Computed values

| compound | symmetry | case | method | remark | result |
|---|---|---|---|---|---|
| an isolated pair of neutral As and Ba atoms | - | lowest electronic state found, head-on collision, by centre-of-mass energy | scalar-relativistic MP2 | not checked against measurements; less sure, as one determinant describes the pair poorly | closest-approach distance at 10 eV 1.782 Å; closest-approach distance at 30 eV 1.514 Å |
| pre-reactive complex in the gas-phase reaction of MoOF4 with Si(NH2)(OSiH3)3 to give MoO(NH2)F3 and SiF(OSiH3)3 | - | singlet; second reactant: a molecular model of an amino group on oxide; surface modeled: silicon oxynitride | PW6B95-D3(BJ)//ωB97X-D3(BJ) | not checked against measurements | enthalpy relative to the separated reactants at 298 K -93.1 kJ/mol |
| gas-phase dissociation BMe3(AsH3)⁺ → BMe2(AsH3) + CH3⁺ | - | - | ωB97M-V//ωB97X-D3(BJ) | not checked against measurements | dissociation energy D_0 4.81 eV |
| gas-phase reaction CH3CH(CH3)NHCCH → CH3CHNHCCH + CH3 | - | - | a collision-limit estimate on r2SCAN-D4//PBE0-D3(BJ) with Lindemann falloff | not checked against measurements | decadic logarithm of the maximum rate coefficient in s⁻¹ at 300 °C in 100 Pa of N2 -8.8 |
| Ga(NMe2)3 adsorbed on hydroxylated bixbyite In2O3(111), with 3.4 bridging OH per nm² | - | 0.56 intact molecules per nm² | ωB97M-V//r2SCAN+rVV10 | not checked against measurements; counts from the monomer, though the vapour can be largely dimers; a bond of the surface opens | adsorption energy E_ads (negative = exothermic) -3.06 eV |
| a-Ta2O5 slab with 4.7 surface OH per nm² | - | reaction [C2H5O]* + HfCl4 → Cl* + [C2H5O]HfCl3 at a full inhibitor layer of ethanol (bound by EtOH + OH* → C2H5O* + H2O; 4.7 per nm²), A = 1.27 nm², P = 10 Pa | transition-state theory on r2SCAN+rVV10 | not checked against measurements; from a constrained structure, not a true saddle; one patch of a glass that a learned potential made; the products lie above the transition state; the slab has a lower form; the top may be a constrained point on the way into the layer; with estimated vibrations | Arrhenius activation energy referenced to the adsorbed state at 250 °C 0.14 eV; log10(ν / s⁻¹) of the reaction out of the adsorbed state at 250 °C 12.1; base-10 logarithm of the unimolecular rate constant from the adsorbed state in s⁻¹ at 250 °C 10.7; base-10 logarithm of the reactive sticking coefficient, 250 °C -2.7 |
| Hf0.5Zr0.5O2 (polar orthorhombic Pca2₁) doped with Gd on 6.25% of the cation sublattice and charge-balanced by vacancies on 1.56% of O sites | - | biaxially strained (-2%) (111) film, single Hf15Zr15Gd2O63 SQS, coherent polarization reversal, O-crossing path through Pbcm (cation planes traversed) | LDA | the same calculation in r2SCAN+rVV10 missed its lab check; real films switch at far lower fields | intrinsic coercive field from max. dE/dP along the path, forward switching 15.9 MV/cm; ideal coercive field from the steepest point of the switching energy profile, backward 14.9 MV/cm |
| elementary step SiClN(CH3)2* + * → N(CH3)2* + SiCl* on Si-terminated CoSi2(111) | - | - | harmonic transition-state theory on r2SCAN+rVV10//rev-vdW-DF2 | the same calculation in rev-vdW-DF2 missed its lab check on barriers | log10(kf/s⁻¹) at 200 °C 8.0; log10(kf/s⁻¹) at 300 °C 8.9; log10(kf/s⁻¹) at 400 °C 9.5; log₁₀(k_−1/s⁻¹), reverse step, per site with θ = 1 for each reacting adsorbate, T = 300 °C 7.7 |
| fcc Rh(001)/Rh(001) interface with 15.6 × 10¹⁴ O atoms/cm² between the two sides | - | stacking from bottom to top, close-packed rows parallel | r2SCAN + Landauer transport | this method missed its lab check on sharp joins of pure metals; an idealized interface | specific resistance 0.649 fΩ m²; average electron reflection coefficient 60.6 %; conductance per area from the Landauer formula 0.9333 ×10¹⁵ S/m² |
| ligand-exchange equilibrium [Hg(H2O)6]²⁺ + C2H8N2 ⇌ [Hg(C2H8N2)(H2O)3]²⁺ + 3 H2O in water | - | ligand, in any protonation state: ethylenediamine | ωB97M-V/C-PCM//B3LYP-D4 with no outer waters | the same calculation in ωB97M-V/SMD missed its lab check | decadic logarithm of the complexation constant at 25 °C 19.1 |
| solid V(acac)2O | - | molecular crystal, space group P-1, 2 formula units per primitive cell | PBE0-D4//rev-vdW-DF2 | the same calculation in rev-vdW-DF2 missed its lab check on differences between like compounds | energy of sublimation in the static-lattice approximation 132.9 kJ/mol; latent heat of sublimation at 298 K 127.7 kJ/mol; DFT-D4 dispersion term in the electronic sublimation energy 116.1 kJ/mol |
| TaP | I41md | free-standing 1.74 nm thick (112) film, 16 atomic layers, unlike faces with the top one Ta-terminated, 300 K, current along [11-1] | RPBE on rescaled r2SCAN geometries | not checked against measurements; functionals differ widely on its moments | width-normalized ballistic conductance at ΔEF = -0.2 eV 3.21 G₀/nm; width-normalized ballistic conductance at ΔEF = -0.1 eV 3.83 G₀/nm; width-normalized ballistic conductance at ΔEF = +0.1 eV 3.55 G₀/nm; width-normalized ballistic conductance at ΔEF = +0.2 eV 4.20 G₀/nm |
| reaction 9 CoSi2(s) + CoCp(CO)2(g) → 10 CoSi(s) + SiO2(s) + 7 SiC(s) + 5/2 H2(g) | - | - | rev-vdW-DF2 | this method missed its lab check, putting depositions too far uphill | reaction energy without zero-point or thermal corrections -9.93 eV; Gibbs free energy of reaction at 200 °C and 1 bar partial pressure of each gas -10.20 eV; Gibbs free energy of reaction at 300 °C and 1 bar partial pressure of each gas -10.16 eV; Gibbs free energy of reaction at 400 °C and 1 bar partial pressure of each gas -10.11 eV |
| gaseous SF2⁻ | - | doublet, anion of: sulfur difluoride | ωB97X-D3(BJ) | - | ω_1 (harmonic, 4 modes in ascending order) 57 1/cm; ω_2 (harmonic, 4 modes in ascending order) 61 1/cm; ω_3 (harmonic, 4 modes in ascending order) 443 1/cm; ω_4 (harmonic, 4 modes in ascending order) 455 1/cm |
| reduced-density amorphous InGaZnO4 (ρ = 5.53 g cm⁻³) | - | In atom (bonded to 5 O; 3.77 Å from the defect) at interstitial H (charge -1; as a hydroxyl; nearest metals Zn at 2.3 Å, In at 2.5 Å, In at 2.6 Å, In at 3.0 Å and Ga at 3.5 Å) | HSE06 on r2SCAN geometries | such values missed their lab check, which had only other elements; a learned potential made the glass; metals trap two of the electrons, and in HSE06 such forms are almost never as stable as charge +1; includes a lasting rearrangement of the glass | C_Q(¹¹⁵In) 340 MHz |
| elemental silicon | - | pair made of antimony on a lattice site and sulfur on a lattice site, charge +1, atom: S with 3 Si at 2.29 Å, part of the defect | r2SCAN ΔSCF | such values missed their lab check, which had only other elements; one k-point can split like atoms by about 0.3 eV; less sure, as charge may have moved towards the hole | S 2p core-level binding energy shift relative to substitutional S on the Si site in charge state 0 0.14 eV; S 2p XPS shift due to final-state effects (referenced to sulfur substituting for silicon in the 0 charge state) 0.29 eV |
| amorphous Si3N4 with surface densities of 4.3 NH2 and 4.3 NH per nm² | - | reaction [C2H3O2]* + MoO2(acac)2 → acac* + [C2H3O2]MoO2(acac) (MoO2(acac)2 = bis(acetylacetonato)dioxomolybdenum) at a full inhibitor layer of acetic acid (bound by AcOH + NH2* → C2H3O2* + NH3; 4.3 per nm²), 1.16 nm² supercell | optB88-vdW//r2SCAN+rVV10 | not checked against measurements; its edge-sharing tetrahedra may be unusually reactive; one patch of a glass that a learned potential made; the slab has a lower form | adsorbed-product state energy with respect to the isolated reactants 0.92 eV; reaction energy from the separated reactants to the separated products 0.69 eV |
| Rh^h-stacked bilayer MoS2 (AbA AbA) | - | layers pressed together at 2 GPa, registry given from bottom to top, anions as capital letters | LDA | not checked against measurements | enthalpy relative to AbA BcB stacking 144.00 meV per unit cell; distance from the top atomic plane of the lower layer to the bottom atomic plane of the upper layer 3.387 Å |
| 3C-carborundum | No. 216 | barium-on-silicon substitution, defect density 1e20 cm-3, +2 charge state, 4 unpaired spins, electron-phonon scattering not included | HSE06 (partly with r2SCAN force constants) + T-matrix and Boltzmann transport | the same calculation in r2SCAN missed its lab check on dopants that give free carriers; the defect's scattering is probably a little low; leaves out scattering by the defect's spin or reorientation | average phonon-defect scattering rate at 2 THz 5.9 ns⁻¹; average phonon-defect scattering rate at 3 THz 1100 ns⁻¹; average phonon-defect scattering rate at 4 THz 78 ns⁻¹; average phonon-defect scattering rate at 6 THz 50 ns⁻¹; average phonon-defect scattering rate at 8 THz 120 ns⁻¹; average phonon-defect scattering rate at 12 THz 110 ns⁻¹ |
| WSi2 | I4/mmm | free-standing 0.68 nm thick (110) film, 3 atomic layers | RPBE on rescaled r2SCAN geometries | - | Fermi-level DOS per atom 0.923 states/(eV atom) |
| gaseous Hf(NMe2)3(O2CH) | - | - | PBE0-D3(BJ) | - | dipole moment μ 0.52 D; E(HOMO) -6.05 eV; calculated ΔE_HOMO-LUMO 5.61 eV; ZPE correction to the electronic energy 703.5 kJ/mol; S°(298 K) 602 J/(mol K); harmonic wavenumber of the strongest infrared band 2969 1/cm |
| amorphous In-Ga oxide (In:Ga = 1:1) | - | Ga atom (bonded to 4 O at 1.81 to 1.85 Å), defect-free, quenched sample 4 | HSE06 on r2SCAN geometries | such values missed their lab check; a learned potential made the glass | C_Q(⁷¹Ga) 13.2 MHz |
| HfB2 | P6/mmm | Cu migration by the vacancy mechanism, on Hf's site, paired with a vacancy of Hf, rich limits set by the pure elements or spontaneous vacancies, ignoring other compounds | PBEsol on r2SCAN geometries | the same calculation in r2SCAN missed its lab check; may not be converged with the cell's size; an upper bound; diffusion in real samples may be far faster | Ea for diffusion, equilibrium cv, Hf-rich 9.89 eV; Ea for diffusion, equilibrium cv, B-rich 6.66 eV |
| substitutional Hf at the Ni site 0.3 Å below the Ni/Si-terminated NiSi(111) surface | - | cell edges b₀ < a₀ < c₀, Hf sits off the site in the optimized structure | RPBE on rescaled rev-vdW-DF2 geometries | the same calculation in rev-vdW-DF2 missed its lab check on pure metals; reference state: metastable, as a structure with a displaced host atom lies lower | E_seg (vs. equivalent site 4.0 Å deep, negative when this site is preferred) -1.53 eV |